Simulation summary

zinc sulfide [R3m] / a fit to the RPA's screening (on r²SCAN's bands) / range-separation parameter μ: 1.27 Å⁻¹
CdBe4Te5 [C2] / a fit to the RPA's screening (on r²SCAN's bands) / range-separation parameter μ: 1.20 Å⁻¹
Rb2HfGeO5 [Cmcm] / a fit to the RPA's screening (on r²SCAN's bands) / range-separation parameter μ: 1.39 Å⁻¹
SrLiAs [Pnma] / a fit to the RPA's screening (on r²SCAN's bands) / range-separation parameter μ: 1.17 Å⁻¹